Formula  Symmetry  System  Theory  Remark  Result
fluorine substituting for oxygen in amorphous indium gallium zinc oxide (In:Ga:Zn = 2:1:3)  -  O site originally coordinated by three In (2.05, 2.28, 2.29 Å) and one Zn (2.16 Å)  DFT-HSE06  a learned potential made the glass; not checked against measurements; one site in one model  energy change on filling the oxygen vacancy from ½F2 (charge 0 before and +1 after, Fermi level at the conduction band edge, negative if favourable) -4.35 eV; energy change on filling the oxygen vacancy from ½F2 (charge +2 before and +1 after, Fermi level at the conduction band edge, negative if favourable) -3.73 eV
gas-phase dissociation Hf(NMe2)3(OiPr)⁺ → Hf(NMe2)3 + OiPr⁺ (rearranged)  -  -  ωB97M-V//ωB97X-D3(BJ)  not checked against measurements  ΔE_diss(0 K) 4.00 eV
bare Ir(111) surface  -  S atom (bonded to 3 Ir of the surface) of reacted H2S (split into S (on Ir) and 2 × H (on Ir)), surface coverage 0.98 nm⁻²  PBEsol ΔSCF on r²SCAN+rVV10 geometries  not checked against measurements; other products may be lower  XPS chemical shift of S 2p3/2 vs. S bonded to 2 H in H2S(g) (adsorbate-free surface work function added) -2.29 eV
gaseous tantalum pentaiodide (TaI5)  -  Ta atom (bonded to 5 I), in the isolated-molecule limit  HSE06 ΔSCF on r²SCAN+rVV10 geometries  its lab check passed, but lacked some of these elements; less sure for a transition metal in a compound  XPS chemical shift of Ta 4f7/2 vs. Ta bonded to 5 Cl in TaCl5(g) -1.60 eV
silicon–carbon bond cleavage by H3PO4 under aqueous conditions for SiC or SiCO modeled as the cluster Si(OH)3-CH2SiH3  -  dissociative reaction path, 1 M etchant, 3 added explicit waters  ωB97M-V/SMD//B3LYP-D4  this method missed its lab check  electronic energy of the third intermediate relative to the separated reactants (with the bond broken and nothing in its place) 64.2 kJ/mol; electronic energy of the fourth transition state relative to the separated reactants (Si-O forms) 66.9 kJ/mol; electronic energy of the exit-channel complex relative to the separated-reactant asymptote -123.1 kJ/mol
amorphous HfO2 surface with an OH density of 6.7 nm⁻²  -  reaction O-H* + HfCp2Me2 → O-Hf(C5H5)2Me* + CH4 (HfCp2Me2 = bis(cyclopentadienyl)dimethylhafnium), 10 Pa gas pressure, 1.19 nm² cell  transition-state theory on ωB97M-V//r²SCAN+rVV10  r2SCAN+rVV10 missed its lab check on sticking probabilities; one patch of a glass that a learned potential made  Arrhenius activation energy for reaction from the adsorbed state (250 °C) 0.91 eV; log10 of the forward rate constant from the adsorbed state (s⁻¹) at 250 °C 2.5; log10 of the rate constant of the reverse reaction in s⁻¹ at 250 °C -11.9; log10 of the reaction probability per impingement at T = 250 °C -3.7
the gas-phase dissociative ionization e⁻ + BF3(SMe2) → BF3⁺ + Me2S + 2 e⁻  -  -  r²SCAN-D4//ωB97X-D3(BJ)  not checked against measurements  thermochemical threshold at 0 K 15.31 eV
freestanding (011)-oriented Hf0.5Zr0.5O2 thin film 8 cation layers thick, cut from the ferroelectric orthorhombic Pca2_1 phase  -  [001] polar axis, layer-by-layer Hf/Zr ordering, in-plane lattice vectors relaxed, as-cut reference areas, adsorbate-free, faces assigned by as-cut polarity  r²SCAN+rVV10  not checked against measurements  ΔE_bulk of the parent phase relative to the m-phase (P21/c) 38.7 meV per cation
the gas-phase reaction Si(tBu)F3 → SiF3 + tBu  -  -  a collision-limit estimate on CCSD(T)//PBE0-D3(BJ)  not checked against measurements  maximum possible log10 k∞ at 200 °C, k∞ in s⁻¹ -22.3; maximum possible log10 k∞ at 300 °C, k∞ in s⁻¹ -14.8; maximum possible log10 k∞ at 400 °C, k∞ in s⁻¹ -9.6
Be-doped rock-salt MgO (4 Be replacing Mg in 16 formula units)  -  P1, one SQS, σij = 0  r²SCAN+rVV10  not checked against measurements  ⟨Be–X⟩ bond length 1.593 Å; shortest bond distance involving beryllium 1.548 Å; effective coordination number (ECoN) of Be 2.9; maximum displacement of beryllium atoms from their ideal sites 0.95 Å; ⟨Mg–X⟩ bond length 2.079 Å; shortest bond distance involving magnesium 1.969 Å
bare Mo(110) surface  -  C atom (in C2H5; bonded to 2 H and C, and to 3 Mo of the surface) of reacted GaEt3 (split into C4H10Ga (on Mo) and C2H5 (on Mo)), surface coverage 0.89 nm⁻²  r²SCAN+rVV10  other products may be lower  d(C–H) 1.12 Å; interatomic distance between bonded C atoms 1.52 Å; shortest C(adsorbate)–Mo(surface) bond length 2.26 Å; C-Mo bond length to surface (max) 2.48 Å; height above the topmost non-hydrogen atom of the adsorbate-free surface 1.8 Å
tantalum substituting for a single silicon atom 3.5 Å beneath the nickel-terminated (100) surface of delta-Ni2Si  -  b < a < c setting  BEEF-vdW on rescaled rev-vdW-DF2 geometries  the same calculation in rev-vdW-DF2 missed its lab check on pure metals; the clean slab may be magnetic; metastable, as a structure with a displaced host atom lies lower  substitution energy of Ta for Si relative to bulk Ta and bulk Si 1.67 eV
Rh(CO)2* → Rh(CO)* + CO* on Al/Rh-terminated RhAl(110)  -  -  optB88-vdW//rev-vdW-DF2  this method puts whole depositions too far uphill  ΔE of reaction with adsorbates at infinite separation 0.32 eV
In-Ga-Zn oxide (amorphous, 1:2:1 metal atomic ratio)  -  In atom (neighbours O at 2.03, 2.10, 2.13, 2.23 and 2.31 Å; nearest metal Ga at 2.86 Å; 4.9 Å from the defect) at an O vacancy holding one H (charge 0; as H on metal; the missing O was bonded to 1 In and 2 Ga; nearest metals Ga at 1.9 Å, In at 2.1 Å, Ga at 2.6 Å, Zn at 2.7 Å and In at 3.3 Å)  LAK on r²SCAN geometries  not checked against measurements; a learned potential made the glass; the isotropic part lacks core polarization; this form is never the stable one in HSE06  isotropic hyperfine parameter a for In-115 68.6 MHz; principal ¹¹⁵In hyperfine coupling constant of least magnitude 64.5 MHz; ¹¹⁵In HFCC (intermediate-magnitude principal component) 65.3 MHz; largest-magnitude principal value of the ¹¹⁵In hyperfine tensor 75.9 MHz
bare β-Si3N4(10-10)  -  recoil ejection of N from the surface, individual trajectory of nitrogen recoiling perpendicularly outward from the very top of the slab, initial kinetic energy 10.2 eV, 2 N–Si bonds to the surface, 0 K, 1.32 nm² cell  r²SCAN molecular dynamics  -  sphere-integrated magnetic moment on the N after 4.73 fs 0.00 μ_B; sphere-integrated magnetic moment on the N after 10.7 fs 1.12 μ_B; sphere-integrated magnetic moment on the N after 17.01 fs 1.39 μ_B; sphere-integrated magnetic moment on the N after 25.98 fs 1.61 μ_B; sphere-integrated magnetic moment on the N after 36.37 fs 1.73 μ_B; sphere-integrated magnetic moment on the N after 48.01 fs 1.82 μ_B
hydrogen-terminated Si(111) surface  -  reaction GeH2(g) + H* → GeH3* (insertion in a surface bond) at a surface Si atom, cell area 1.15 nm²  r²SCAN+rVV10  not checked against measurements; a lower path may exist  activation energy from the adsorbed state 0.09 eV; transition-state energy relative to the separated reactants -0.85 eV; barrier ΔE‡ to the back reaction 1.45 eV
isolated neutral Ti–Ti diatomic system  -  lowest state found, impact parameter b = 0, vs. Ecm  scalar-relativistic CCSD(T)  not checked against measurements; less sure, as one determinant describes the pair poorly  r_min(E = 1 eV) 1.596 Å; r_min(E = 3 eV) 1.510 Å
amorphous InGaZnO4  -  O atom (bonded to 2 In and 1 Ga; 3.39 Å from the defect) at an O vacancy (charge 0; the missing O was bonded to 3 In and 1 Zn; nearest metals Zn at 1.6 Å, In at 1.6 Å, In at 2.3 Å, In at 2.5 Å and Ga at 3.6 Å)  DFT-r2SCAN  not checked against measurements; a learned potential made the glass; with the core hole its sign may differ  O 1s BE shift (initial state only) vs. mean O BE of the defect-free film -0.04 eV; initial-state chemical shift of the O 1s XPS binding energy from the same atom's defect-free value 0.12 eV
hydrogenated amorphous silicon carbonitride (SiCN:H) with 39% H (modelled as Si36N22C28H54)  -  reaction Si-CH3 + H2O → Si-OH + CH4 of one molecule with one Si-CH3 bond, at one 1.87 Å bond picked as typical, with the attacked Si bonded to 2 N and 2 C, and the leaving C to 3 H and 1 Si at angles of 110°, 111° and 113° to the bond  transition-state theory on r²SCAN+rVV10  not checked against measurements; the glass is a bond-switching model; no tunnelling or back reaction  log₁₀ A (pre-exponential factor A in s⁻¹, with zero-point correction, 900 °C) 12.6
amorphous SiO2 surface with an OH density of 4.1 nm⁻²  -  reaction O-H* + HfCp(NMe2)3 → O-Hf(C5H5)(NMe2)2* + HNMe2 (HfCp(NMe2)3 = (cyclopentadienyl)tris(dimethylamido)hafnium) at a full inhibitor layer of butyl(dimethylamino)dimethylsilane (bound by SiMe2(nBu)(NMe2) + H* → SiC6H15* + C2H7N; 2.1 per nm²), less one molecule per cell,, surface cell area 1.45 nm²  r²SCAN+rVV10  an unconfirmed saddle; one patch of a glass that a learned potential made; the slab has a lower form  H–N distance of the forming or breaking bond in the activated complex 1.31 Å; Hf–O distance of the forming or breaking bond in the activated complex 3.75 Å; O–H distance of the forming or breaking bond in the activated complex 1.18 Å; Hf–N distance of the forming or breaking bond in the activated complex 2.17 Å
gaseous InCl(NEt2)⁻  -  singlet, anion of: chloro(diethylamido)indium  ωB97X-D3(BJ)  -  r(In-Cl) 2.569 Å; r(In-N) 2.141 Å; θ_Cl-In-N 94 degrees
TaC  Fm-3m  random distribution of Al on the Ta sublattice, 6% of Ta sites, equivalent to 2.9 per 100 total lattice sites  DFT-PBEsol  -  typical Al–Al nearest-neighbor distance 4.68 Å; typical dNN(Al→Ta) 3.11 Å; typical dNN(Al→C) 2.16 Å; typical Ta–Ta nearest-neighbor distance 3.12 Å; typical dNN(Ta→C) 2.21 Å; typical C–C nearest-neighbor distance 3.12 Å
Al2O3 on the As-terminated In0.5Ga0.5As(001) surface  -  Al atom (bonded to 4 O at 1.72 to 1.88 Å; 1.8 Å into the amorphous Al2O3 from the interface) in a stack  r²SCAN ΔSCF on HSE06 geometries  atoms' shifts narrowly missed their lab check; one small model of the interface; the alloy is an ordered stand-in; the frozen core made Al's shifts 12% off in test molecules  ΔBE(Al 2p) vs. the amorphous Al2O3 interior mean -0.60 eV
chromium-doped wurtzite AlN (16.7% of cation sites)  -  zero stress, one Al40Cr8N48 special quasirandom structure (SQS), single-domain  DFT-HSE06  the same calculation in r2SCAN+rVV10 missed its lab check; uncertain, as one strain is very soft  piezoelectric coefficient d33 11.7 pm/V; piezoelectric coefficient d31 -4.2 pm/V; piezoelectric coefficient d15 -1.0 pm/V
*RuOF4 + *Si → *RuOF3 + *SiF on Ru(0001)  -  -  rev-vdW-DF2  -  TS Ru···F distance (bond cleavage) 2.37 Å; TS F···Si distance (bond formation) 2.14 Å; imaginary frequency of the transition state (magnitude, rigid slab) 239 cm-1; q_Bader(ads) at the TS -1.21 e; zero-point vibrational energy correction to the forward reaction barrier -0.04 eV
polar orthorhombic (Pca21) HfO2 with Al on 6.25% of the cation sites and F on 3.12% of the anion sites  -  stress-free, one quasi-random Hf30Al2O62F2 cell  r²SCAN+rVV10  -  average Born effective charge of Al 3.38 e; average Born effective charge of Hf 5.15 e; average Born effective charge of O -2.55 e; average Born effective charge of F -1.52 e
one Co atom on a free-standing pristine PtS2 monolayer with the octahedral 1T structure  -  -  r²SCAN+rVV10  not checked against measurements; a trap on the path costs more to leave  ΔE‡ for passage through the sheet, relative to the landing site 1.62 eV
m-ZrO2  -  point defect N_O, ground-state configuration in each charge state  DD-r²SCAN  not checked against measurements  relaxation volume in charge state +4 with the Fermi level at the valence band maximum 8.5 Å3; defect relaxation volume in charge state +4 at EF = E_CBM 9.7 Å3
gas-phase reaction [ZnBr2]2 → 2 ZnBr2  -  -  CCSD(T)//PBE0-D3(BJ)  not checked against measurements  dissociation enthalpy at 298 K 84.2 kJ/mol
gaseous ScH2  -  name: scandium dihydride  r²SCAN-D4//ωB97X-D3(BJ)  not checked against measurements; a ground state's spin is unsure  adiabatic ionisation energy 6.72 eV
polar Pca2₁ phase of HfO2 with 6.25 cat.% Sc and compensating vacancies on 1.56% of O sites  -  mechanically free, single SQS configuration Hf30Sc2O63, uniform polarization flip, spacer layers turn polar and polar layers turn into spacers  DFT-r2SCAN  the same calculation in r2SCAN+rVV10 missed its lab check; another path to the same state is lower; real films switch at far lower fields  intrinsic coercive field from max. dE/dP along the path, forward switching 19.4 MV/cm; intrinsic coercive field from max. dE/dP along the path, backward switching 13.1 MV/cm
α-Al2O3  R-3c  C on Al's site next to interstitial O, charge -1  DFT-r2SCAN  such values missed their lab check  initial-state O 1s BE shift vs. pristine bulk (one atom, 0.6 Å from defect center) -0.24 eV; initial-state O 1s BE shift vs. pristine bulk (one atom, 1.7 Å from defect center) 1.46 eV; initial-state O 1s BE shift vs. pristine bulk (one atom, 1.8 Å from defect center) 1.86 eV; initial-state O 1s BE shift vs. pristine bulk (one atom, 2.3 Å from defect center) -2.27 eV; initial-state O 1s BE shift vs. pristine bulk (one atom at 2.5 Å from the defect center, lower-valued of 2 distinct environments there) -2.30 eV; O 1s BE shift vs. defect-free bulk in the initial-state approximation (single atom 2.5 Å from the defect centre, higher-valued of 2 environments at this distance) -1.12 eV